{"formula": "Na7Nb2O9", "sg": "P-1", "xc": "r2SCAN", "volume [Å^3/atom]": 12.2}
{"formula": "CaSc3Rh8Ga4", "sg": "Pm-3m", "xc": "r2SCAN", "shear modulus G [GPa]": 76, "E [GPa]": 197}
{"formula": "CaIrSi", "sg": "P4/nmm", "xc": "PBEsol", "bulk elastic modulus [GPa]": 83}
{"formula": "Na2B5C2N3", "sg": "C2/c", "xc": "r2SCAN", "volume [Å^3/atom]": 10.9}
{"formula": "IrPt3Si2", "sg": "I-42d", "xc": "r2SCAN", "volume [Å^3/atom]": 15.1}
{"formula": "SbSeBr", "sg": "P21/m", "case": "(20-1) slab", "xc": "r2SCAN+D4", "surface formation energy [J/m^2]": 0.18}
{"formula": "ordered Mg0.2Hg0.8S", "sg": "I-4", "xc": "r2SCAN+rVV10", "density ρ [g/cm^3]": 6.58, "decomposition energy ΔEd (compound minus competing phases) [meV/atom]": 51, "E_coh [eV per atom]": 2.50}
{"formula": "Y4Rh3O4(OH)2Se2S2", "sg": "P-3m1", "xc": "r2SCAN+D4", "magnetic moment per atom [μB per atom]": 0.00}
{"formula": "CaMgCl4", "sg": "I41/a", "xc": "HSE06", "theoretical minimum direct band gap [eV]": 6.73}
{"formula": "FeGeSi30", "sg": "P1", "case": "(110) slab, without spin polarization", "xc": "r2SCAN", "remark": "may be polar", "surface formation energy [J/m^2]": 1.49}
{"formula": "MgRu2ZnSi2", "sg": "P-4m2", "xc": "HSE06", "theoretical E_gap [eV]": 0.00}
{"formula": "MgBe10C4N2", "sg": "R-3m", "xc": "r2SCAN", "formation energy from the elements [eV per atom]": -0.55}
{"formula": "Sr8Mn7TaSe8O48", "sg": "C2", "xc": "r2SCAN+U", "density ρ [g/cm^3]": 4.83, "decomposition energy ΔEd (compound minus competing phases) [meV/atom]": 108}
{"formula": "Hf4TaC4N", "sg": "I4/m", "case": "(001) slab", "xc": "r2SCAN", "non-dissociative CH4 adsorption energy with the r2SCAN functional [eV]": -0.13}
{"formula": "Ti4Co9Al3", "sg": "P4/mmm", "xc": "r2SCAN", "remark": "the magnetic order is undecided", "highest magnetic moment on any atom [Bohr magnetons]": 2.17, "saturation magnetization [T]": 0.52, "absolute DOS spin polarization at EF [%]": 35, "energy of the lowest non-ferromagnetic order relative to the ferromagnetic state [meV per magnetic atom]": 1}
{"formula": "ScNi4Si", "sg": "Cmmm", "case": "(021) slab, without spin polarization", "xc": "r2SCAN", "surface formation energy [J/m^2]": 2.29}
{"formula": "Mg5Al2Te8", "sg": "I-4m2", "xc": "HSE06", "theoretical E_gap [eV]": 2.27}
{"formula": "ordered Mg0.8Cd0.2O", "sg": "R-3m", "xc": "HSE06", "minimum direct CB1–CB2 splitting near the CBM (HSE06, up to 5 eV) [eV]": 2.51}
{"formula": "Ba2C3", "sg": "C2/m", "xc": "r2SCAN+rVV10", "theoretical E_gap [eV]": 0.28}
{"formula": "Rb2Ti6O13", "sg": "C2/m", "xc": "r2SCAN", "formation energy from the elements [eV per atom]": -3.19}
{"formula": "LuScTi4Ni8Pd10", "sg": "P4mm", "xc": "r2SCAN", "magnetic moment per atom [μB per atom]": 0.00}
{"formula": "Co4Ga3Sn", "sg": "Im-3m", "case": "(110) surface", "xc": "r2SCAN", "remark": "on the CoGa side of (110), next to Co", "energy barrier for H2 dissociation from the molecularly adsorbed state (r²SCAN) [eV]": 0.08, "ETS for H2 dissociation in r2SCAN [eV]": -0.32, "energy of dissociatively adsorbed H2 with adjacent fragments, using the r²SCAN functional [eV]": -0.51}
{"formula": "CdInAsTe", "sg": "Pmn21", "case": "(010) slab", "xc": "r2SCAN", "E_vac − E_VBM [eV]": 5.16}
{"formula": "CsMg6Ti11Cd3ZnB30", "sg": "Cm", "xc": "r2SCAN", "density ρ [g/cm^3]": 4.05, "decomposition energy ΔEd (compound minus competing phases) [meV/atom]": 58, "E_coh [eV per atom]": 5.57, "total density of states (TDOS) at EF [per eV per atom]": 0.17}